First-principles data

- Ag2Au5Zn2In (space group P4/mbm): r²SCAN n(Ag 4d) per atom summed over filled states 9.9, barycentre of the filled part of the Ag 4d band referenced to the Fermi energy -4.66 eV, n(Au 5d) per atom summed over filled states 9.7, barycentre of the filled part of the Au 5d band referenced to the Fermi energy -4.82 eV, n(Zn 3d) per atom summed over filled states 10, barycentre of the filled part of the Zn 3d band referenced to the Fermi energy -7.88 eV
- Nb6Ru5Pt (space group C2/m): r²SCAN V/N 15.9 Å³/atom
- orthorhombic Re2LaSi2 (space group Imma): r²SCAN n(La 5d) per atom summed over filled states 2.3, barycentre of the filled part of the La 5d band referenced to the Fermi energy -2.63 eV, n(La 4f) per atom summed over filled states 0.2, barycentre of the filled part of the La 4f band referenced to the Fermi energy -1.82 eV, n(Re 5d) per atom summed over filled states 5.9, barycentre of the filled part of the Re 5d band referenced to the Fermi energy -2.99 eV
- trigonal Pt9Ca3B2As (space group P-3m1): r²SCAN real dielectric function ε1(633 nm) -3.3, imaginary part of the relative permittivity at 633 nm 23
- monoclinic UIn3I2Cl6 (space group C2/m): r2SCAN+U ΔE_hull 102 meV/atom, calculated density 4.25 g cm⁻³
- Ca4PdAg3 (space group P4/mmm): r²SCAN hyperbolic bandwidth 0.00 eV, average interband dielectric loss factor ε″ over the 800–2500 nm band 16
- orthorhombic Sn4PtBa (space group Cmcm): r²SCAN hyperbolic bandwidth 0.00 eV, average interband dielectric loss factor ε″ over the 800–2500 nm band 46
- triclinic Mo4Gd2O15 (space group P-1): r2SCAN shifted to the HSE06 gap refractive index n (λ → ∞) 2.06, optical permittivity ε_opt 4.24, refractive index n (λ = 589 nm) 2.12, double refraction at long wavelengths 0.057, Δn(589 nm) 0.064, Abbe number 23
- tetragonal Sc5Ge2Bi (space group I4/mcm): r²SCAN G 46.3 GPa, elastic modulus (E) 116 GPa, Poisson coefficient 0.25, calculated density 5.53 g cm⁻³, B 76.5 GPa, universal anisotropy index A^U 0.47
- orthorhombic Pd2O3 (space group Cmmm): r²SCAN first-neighbor distance r(Pd–O) 1.95 angstrom
- CsPtGa (space group Cmme): r2SCAN+rVV10 first-neighbor distance r(Pt–Ga) 2.48 angstrom, first-neighbor distance r(Cs–Ga) 3.51 angstrom
- monoclinic V2Y5O12 (space group C2/m): r2SCAN+U splitting between the top valence band and the next same-spin band 0.92 eV
- rhombohedral TlNa2KF6 (space group R3): r²SCAN first-neighbor distance r(Tl–F) 2.17 angstrom, first-neighbor distance r(Na–F) 2.22 angstrom, first-neighbor distance r(K–F) 2.55 angstrom
- tetragonal Al2PdIr2MnTi2 (space group P-4m2): r²SCAN V/N 13.9 Å³/atom
- tetragonal BiPtBa2N (space group P4/mmm): r2SCAN+rVV10 first-neighbor distance r(Pt–N) 1.89 angstrom, first-neighbor distance r(Ba–N) 3.04 angstrom, first-neighbor distance r(Ba–Bi) 3.58 angstrom
- tetragonal ZrSrN2 (space group I4_1/amd): r²SCAN EFG tensor eigenvalue Vzz for Sr 10.3 ×10²¹ V/m², ηQ(Sr) 0.00, magnitude of CQ(Sr) 76.2 MHz, highest Sr NQR frequency 12.7 MHz, EFG tensor eigenvalue Vzz for Zr -22.1 ×10²¹ V/m², ηQ(Zr) 0.00
- RbSiS3 (space group P-1): r2SCAN+rVV10 energy separation between the two highest valence bands 0.43 eV
- ThPa3O8 (space group R-3m): HSE06 theoretical band gap 1.18 eV
- monoclinic In2Cu2O5 (space group P2/c): r²SCAN mh* along c 2.9 m0, hole effective mass along the b axis 12 m0, hole effective mass along a* 39 m0
- tetragonal PtMo2Ti3 (space group P4/mmm): r²SCAN average partial charge on titanium by Bader partitioning 1.23 e, average partial charge on molybdenum by Bader partitioning -1.04 e, average partial charge on platinum by Bader partitioning -1.62 e
- hexagonal Nb3PoCl7 (space group P6_3mc): r2SCAN+rVV10 ΔE_hull 18 meV/atom, cohesive energy 4.38 eV atom⁻¹, calculated density 4.36 g cm⁻³, energy of formation including the spin-orbit interaction -1.466 eV atom⁻¹
- triclinic Eu2GeRuO8 (space group P1): r²SCAN theoretical band gap 0.16 eV
- monoclinic Ni7Ti3P4 (space group C2/m): r²SCAN mean Bader basin volume V_Bader of Ti 9.5 Å3, mean Bader basin volume V_Bader of Ni 11.0 Å3, mean Bader basin volume V_Bader of P 14.8 Å3
- tetragonal AlZnCu4TiSc (space group P4/mmm): r²SCAN magnitude of CQ(Ti) 1.83 MHz, highest Ti NQR frequency 0.392 MHz, EFG tensor eigenvalue Vzz for Cu 0.37 ×10²¹ V/m², ηQ(Cu) 0.52, magnitude of CQ(Cu) 1.97 MHz, highest Cu NQR frequency 1.03 MHz
- orthorhombic MnTaB2 (space group Pnma): r²SCAN average partial charge on tantalum by Bader partitioning 1.52 e, average partial charge on manganese by Bader partitioning 0.31 e, average partial charge on boron by Bader partitioning -0.92 e
- tetragonal Sn2CuHf (space group P4/nmm): r²SCAN DOS at EF with SOC 0.47 per eV per atom
- MgCu2Zn3 (space group P63/mmc): r²SCAN ΔEf -0.08 eV atom⁻¹
- BaSr2S3 (space group Immm): r2SCAN+rVV10 dE_g/dP -36.9 meV/GPa, theoretical change in band gap per unit volumetric strain 1.89 eV, theoretical hydrostatic deformation potential of the lowest direct gap (dE/d ln V) 2.52 eV, B 51.2 GPa
- monoclinic Pt8FeMn2 (space group C2/m): r²SCAN ΔEf -0.39 eV atom⁻¹
- triclinic V3OF11 (space group P-1): r2SCAN+U+rVV10 intralayer hole effective mass 5.7 m0, m*_DOS,h 11 m0, hole effective density of states (Nv) at room temperature 9e+20 cm⁻³, splitting between the top valence band and the next same-spin band 0.00 eV, magnitude of the VBM offset between spin channels 0.15 eV
- tetragonal AgRuLa2C (space group P4/mmm): r²SCAN bulk elastic modulus 96 GPa
- PdCuAu2 (space group P4/mmm): r²SCAN plasma energy ħω_p 6.71 eV, Fermi velocity vF (rms) 10.1 ×10⁵ m/s, product of resistivity and mean free path 11.4 ×10⁻¹⁶ Ω m², ħω_p,min 6.54 eV, largest intraband plasma frequency 7.04 eV, best-axis ρλ 11.1 ×10⁻¹⁶ Ω m²